optB88-vdW//rev-vdW-DF2 predicts that the reaction cyclo[C(C(C)(CH))CHCHC(CH2)CHCH]* → cyclo[C(CC)CHCHC(CH2)CHCH]* + CH* on Ru(0001) (remark: the same calculation in rev-vdW-DF2 missed its lab check) has an activation barrier from the adsorbed reactant of 0.93 eV.
HSE06 on r²SCAN geometries gives an O atom (bonded to 2 In, 1 Ga and 1 Zn; 2.41 Å from the defect) at an O vacancy (charge +2; the missing O was bonded to 1 In, 1 Ga and 1 Zn; nearest metals Ga at 2.1 Å, Zn at 2.1 Å, In at 2.3 Å, In at 3.7 Å and In at 3.8 Å) in amorphous In-Ga-Zn oxide (In:Ga:Zn = 2:1:1) (remark: such values missed their lab check; a learned potential made the glass) a quadrupole coupling C_Q of ¹⁷O of -3.48 MHz.
harmonic transition-state theory on optB88-vdW//rev-vdW-DF2 predicts that the elementary step Al(CH₃CH(CH₂)CH₃)3* + RhF₆* → Al(CH₃CH(CH₂)CH₃)3F* + RhF₅* on RhAl(110) with mixed Al/Rh termination (remark: the same calculation in rev-vdW-DF2 missed its lab check on barriers; no saddle, as the path falls straight to the products; further bonds break past the saddle) has a log10 of the backward rate constant in s⁻¹ (300 °C, per site at unit coverages) of -24.2.
r²SCAN predicts that a Ga atom (bonded to 4 O; 3.93 Å from the defect) at interstitial H (charge -1; as a hydroxyl; nearest metals Ga at 2.4 Å, Ga at 2.5 Å, Ga at 2.5 Å, Ga at 2.6 Å and Ga at 2.7 Å) in Ga₂O₃ (amorphous) (remark: not checked against measurements; a learned potential made the glass; metals trap two of the electrons, and in HSE06 such forms are almost never as stable as charge +1; includes a lasting rearrangement of the glass; without the cell's charged background, about 0.2 eV higher per unit of positive charge; with the core hole its sign may differ) has an initial-state Ga 1s binding-energy shift (relative to its element's mean in the defect-free film) of -0.23 eV and an initial-state Ga 1s binding-energy shift (relative to the same atom without the defect) of -0.18 eV.
r²SCAN + one-dimensional multiphonon theory with HSE06 coupling gives a Ge substitutional on N in gallium(III) nitride (net magnetization 2 μB (q = +3), 3 μB (q = +2)) (remark: one charge is never the lowest (negative U); the same atoms are lower as another defect; the spin is unsure; a lower electronic state was found; one vibration describes it poorly; one charge would lose its carrier to a band; from an extrapolated curve; other routes probably dominate; depends on where the coupling is taken; such values missed their lab check badly, and real capture can be far faster) a direct multiphonon capture cross-section at 300 K (electron capture at charge +3) of 1.8e-14 cm².
harmonic transition-state theory on r²SCAN+rVV10//rev-vdW-DF2 predicts that the bond scission HCOOH(a) → CHOH(a) + O(a) on Mo(110) with an ethylbenzene adlayer of 1.7 molecules/nm² (1.75 nm² cell, PhEt: ethylbenzene) (remark: the same calculation in rev-vdW-DF2 missed its lab check on clean surfaces' barriers; the search may have missed a lower arrangement of the layer) has a log10 of the forward rate constant in s⁻¹ (200 °C) of 7.6, a log10 of the forward rate constant in s⁻¹ (300 °C) of 8.6, a log10 of the forward rate constant in s⁻¹ (400 °C) of 9.3 and a log10 of the backward rate constant in s⁻¹ (300 °C, per site at unit coverages) of -2.6.
vdW-DF2 predicts that NH₃ on unpassivated, bare Ir(111) (coverage 0.98 × 10¹⁴ cm⁻², molecular state) (remark: the same calculation in r2SCAN+rVV10 missed its lab check) has an adsorption energy (negative if bound) of -0.92 eV.
r²SCAN+rVV10 predicts that one HCl molecule in hydrogenated amorphous silicon carbide (SiC:H) with 42% H (modelled as Si40C44H60) (at one cell's bottleneck, centred 1.82 Å from the nearest atom of the undisturbed glass, closest contact H to H 1.23 Å) (remark: the glass is a bond-switching model; for the intact gas, which may also react with the glass; a lower path may be missing) has a length of the hop over the barrier of 3.7 Å, a largest net move of an atom of the glass in the hop over the barrier of 2.1 Å, a barrier of that single hop from its shallower side (at coarser settings) of 0.33 eV and a barrier of that single hop from its deeper side (at coarser settings) of 1.44 eV.
ωB97M-V//ωB97X-D3(BJ) gives gaseous LaF2⁻ (anion of: lanthanum difluoride) (remark: the ion may have a lower form) a ground-state spin multiplicity of 1.
HSE06 + Boltzmann transport with a constant relaxation time gives Sc₄Ir₇Si₆ (scandium iridium silicide) (Im3̄m) (geometry optimized at the r²SCAN level) (remark: the same calculation in r2SCAN missed its lab check on Hall coefficients for a constant mean free path; the mean Hall coefficient's sign depends on the scattering that is assumed) an ordinary weak-field Hall coefficient at 295 K (negative if electron-like) of -2.14 ×10⁻¹⁰ m³/C.
r²SCAN+rVV10 + transition-state theory with a kT/h prefactor predicts that N_2O≡Si dangling bond near the Si(001)/Si₄O₅N₂ interface (4.1 Å into the amorphous Si4O5N2 from interface 1, total charge 0, reaction: Si-Cl + H2O → Si-OH + HCl) (remark: one path at one site in one model; an end point may not be fully relaxed; the path dips below its start; not checked against measurements) has a log10 of the zero-point-corrected forward rate per second (at 125 °C) of 4.3 and a log10 of the zero-point-corrected forward rate per second (at 400 °C) of 8.1.
r²SCAN predicts that an In atom (bonded to 5 O; to 6 O without the defect; 3.67 Å from the defect) at an O vacancy holding two H (charge 0; as two H on metals; the missing O was bonded to 1 In, 1 Ga and 2 Zn; nearest metals Ga at 1.8 Å, Zn at 1.8 Å, Zn at 2.5 Å, In at 2.9 Å and Zn at 3.5 Å) in amorphous In-Ga-Zn oxide (In:Ga:Zn = 1:3:6) (remark: such values missed their lab check, which had only other elements; a learned potential made the glass; includes a lasting rearrangement of the glass) has a quadrupole coupling C_Q of ¹¹⁵In of 252 MHz and a field-gradient asymmetry η of 0.46.
r²SCAN gives a Si dangling bond (backed by one Ge, one O and one Si) near the interface of HfO₂/SiO₂ on Si₀.₅Ge₀.₅(001) strained to Si (0.6 Å into the Si₀.₅Ge₀.₅ from interface 1, its upper (001) face against SiO₂) (remark: one site in one model; shallow levels aren't counted) a stable charge across the gap of Si0.5Ge0.5 of 0.00 e.
r²SCAN ΔSCF gives interstitial O in monoclinic ZrO2 (P21/c) (charge 0, on the O site with 3 Zr at 2.05 to 2.16 Å, atom: O with 1 O at 1.48 Å and 3 Zr at 2.20 to 2.39 Å, part of the defect) (remark: such values missed their lab check) a core-level O 1s binding-energy shift (relative to the mean over O's sites in the perfect crystal) of 2.34 eV, an initial-state part of the O 1s shift (relative to the mean over O's sites in the perfect crystal) of 2.29 eV and a final-state (screening) part of the O 1s shift (relative to the mean over O's sites in the perfect crystal) of 0.05 eV.
ωB97M-V//ωB97X-D3(BJ) predicts that gaseous NiCl(NH2) (name: amidochloronickel) (remark: not checked against measurements; a ground state's spin is unsure; spin-contaminated) has an adiabatic ionization energy of 9.50 eV.
CCSD(T)//PBE0-D3(BJ) predicts that the gas-phase reaction SeH(OSiMe3) → SeH + OSiMe3 (remark: not checked against measurements) has a bond dissociation enthalpy at 298 K of 265.4 kJ/mol.